First-principles data

compound & symmetry & system & functional & remark & result \\
\hline
tetragonal GaFe$_{2}$Ti$_{3}$(110) & P4/mmm, No. 123 & 8.2 Å thick & DFT (r2SCAN) & - & electronic DOS in a window of about ±0.2 eV centered on the Fermi energy 0.594 states/eV per atom \\
trigonal TiP$_{2}$O$_{6}$F$_{2}$ & P-3m1, No. 164 & free-standing 2D crystal, 1-layer & HISS & - & electron band mass 1.05 m_0 \\
triclinic WNbS$_{4}$ & P1, No. 1 & neutral interstitial hydrogen, supercell size: 36 atoms, reference: pure elements & r²SCAN-L & doubtful: it includes the strain energy of another functional's geometry & E$_{form}$ -0.1 eV \\
monoclinic Sn$_{4}$Au$_{4}$Cu$_{3}$Ag & C2/m, No. 12 & - & hybrid DFT (HSE06) & doubtful: it includes the strain energy of another functional's geometry & formation energy from the elements -0.1 eV per atom \\
tetragonal Al$_{2}$Mn$_{2}$LaC & P4/mmm, No. 123 & neutral aluminum-site vacancy, 24-site supercell & hybrid DFT (HSE06) & doubtful: the result may owe much to the strain of another method's geometry & electronic DOS in a window of about ±0.4 eV centered on the Fermi energy 0.339 states/eV per atom; spin polarization near the Fermi level 6.17 %; total spin moment m$_{s}$ of the cell 22.82 Bohr magnetons; highest spin moment of any atom 3.208 Bohr magnetons \\
Mn4N3 & I4/mmm & Cu substituting for Mn (5-fold site), 1 in 20 & DFT (r2SCAN) & - & substitution energy E$_{sub}$ 1.9 eV \\
trigonal HgScRbF$_{6}$ & P312, No. 149 & - & SOGGA & - & direction-averaged optical dielectric constant 2.268; n$_{∞}$ (orientational average) 1.506 \\
hexagonal BiPd$_{2}$ & P-62m, No. 189 & - & r²SCAN+SOC & doubtful: it includes the strain energy of another functional's geometry & formation energy from the elements -0.1 eV per atom \\
orthorhombic TaGaO$_{4}$ & Cmmm, No. 65 & substitutional sulfur impurity at the oxygen site (next to 1 Ga and 2 Ta), 1/16 substitution & r²SCAN+D3(BJ)-ATM & - & substitution energy E$_{sub}$ 4.3 eV \\
LaRhBN & P4/nmm & (001) surface, 7.5 Å film & DFT-PBEsol & - & WF 2.0 eV \\
Cs2Pb2STe2 & C2/m & - & DFT-PBEsol & - & calculated electronic band gap 0.8 eV \\
monoclinic ScY$_{2}$LaO$_{6}$ & Cm, No. 8 & - & DFT (r2SCAN) & - & electron band mass 1.96 m_0 \\
PdZrAs2 & P4/nmm & (100) surface, 3.9 Å film & DFT-PBEsol & - & surface energy γ 1.2 J m-2 \\
Pd9CuSn2 & P4/mmm & - & hybrid DFT (HSE06) & - & electronic DOS in a window of about ±0.4 eV centered on the Fermi energy 0.519 states/eV per atom \\
triclinic Sn$_{3}$Ba$_{4}$GeO$_{12}$ & P1, No. 1 & - & DFT (r2SCAN) & - & calculated density 5.337 g/cm^3; average nearest-neighbour interatomic distance 2.053 Å; lattice parameter a 4.211 Å; lattice parameter b 6.203 Å; unit cell dimension c 13.94 Å; average distance d$_{avg}$ from Ge to the 4 nearest atoms 1.791 Å \\
hexagonal Ga$_{3}$Ba & P6$_{3}$/mmc, No. 194 & - & DFT-PBEsol & - & calculated electronic band gap 0.0 eV \\
HfGeTe & - & (100) film, about 10 Å thick, with Si for the outermost Ge & vdW-DF3-opt2 & - & WF 4.6 eV \\
Ba6As4BiSb & P31m & - & PET-OMAD-S (machine-learned potential) & - & formation energy from the elements -1.0 eV per atom \\
monoclinic Cu$_{8}$Y$_{3}$Mg & Cm, No. 8 & substitutional silver impurity at the copper site (site 3 of 4), 1/24 substitution & r²SCAN+SOC & - & electronic DOS in a window of about ±0.4 eV centered on the Fermi energy 0.560 states/eV per atom \\
hexagonal Mn$_{3}$LaGe$_{2}$(10-10) & P6$_{3}$/mmc, No. 194 & 10.5 Å thick & DFT (r2SCAN) & doubtful: the cell isn't fully relaxed & surface energy γ 1.3 J m-2 \\
orthorhombic AgPd$_{3}$La$_{2}$Ge$_{4}$ & C222, No. 21 & substitutional gallium impurity at the germanium site (site 1 of 3), 1/12 substitution & hybrid DFT (HSE06) & - & substitution energy E$_{sub}$ -0.2 eV \\
trigonal W$_{2}$HfO$_{8}$ & P-3m1, No. 164 & free-standing 2D crystal, N = 2 layers & rVV10 & - & ionization energy 9.0 eV \\
monoclinic VP$_{4}$(001) & C2/c, No. 15 & 8.1 Å thick & DFT (LDA) & - & WF 5.3 eV \\
Hf2Pt2AlSb & Fdd2 & neutral Hf vacancy, 24-atom cell & hybrid DFT (HSE06) & - & calculated largest E$_{g}$ near the Fermi energy 0.909 eV; calculated energy of the lowest unoccupied state relative to the highest occupied state 0.000 eV \\